When the tetragonal W5Ta3 (110) surface [P4/mmm, No. 123] (4.5-Å-thick slab) is calculated with r2SCAN, the surface energy γ is 3.25 J/m^2.